formula; symmetry; case; method; remark; conduction band minimum below the vacuum level [eV]; observed
(010) Mg2C3 surface; C2/m; 14.0 Å slab; N12; -; 2.19; -
Ga2Al3N5; I4/mmm; (001) surface, 10.3 Å film; optPBE-vdW; -; 2.87; -
(11-20) ordered Cd0.4Zn0.6Se surface; R3m; 8.2 Å slab; r2SCAN; -; 3.91; -
HfTiSSe3; -; two-dimensional crystal; HSE06; -; 5.21; -
(001) LaBiO4 surface; C2/c; 10.3 Å slab; HSE12; -; 4.28; -
(110) BaCd2 surface; Imma; 4.4 Å slab; HSE12; doubtful; 2.44; -
ReTe2; -; point defect V_Te⁰ (site 2 of 4) in a sheet, 36-atom supercell; PBEsol; doubtful; 4.03; -
(010) Rb2LiAs surface; Cmcm; 8.2 Å slab; r2SCAN; -; 1.15; -
(010) CdZn2O3 surface; Cc; 15.1 Å slab; r2SCAN; -; 4.86; -
(111) Mg6Si2N surface; Fm-3m; 9.8 Å slab; HSE06; -; 3.53; -
rutile SnO2; P42/mnm; (101) surface, 13.3 Å film; vdW-DF-cx; -; 6.46; SnO2 (P42/mnm): electron affinity 5 eV
(010) ordered PbS0.4Se0.6 surface; Immm; 12.1 Å slab; PBEsol; -; 3.52; -